## SrAu2ZnIn (I-4m2)
r²SCAN results
unscreened free-carrier plasma energy ħω_p: 5.95 eV
smallest eigenvalue of the unscreened plasma frequency tensor: 5.12 eV
lowest plasmon energy: 10.29 eV
localised surface plasmon Q factor (−ε_1/ε_2) for 633 nm light: 0.85
solar absorptance α_s (opaque): 28 %
T_vis of a 10 nm film: 32 %